Calculated properties

CaYPt4In2 in #187 by DFT (PBEsol) -> bulk modulus 121 GPa
Rh5Sn in R32 by DFT (PBEsol) -> bulk modulus 250 GPa
Hf2Ta2CN3 in #65 by MACE-MPA-0 (machine-learned potential) -> bulk modulus 307 GPa
GaAl2PAs2 in #119 by PET-OMat-S (machine-learned potential) -> bulk modulus 69 GPa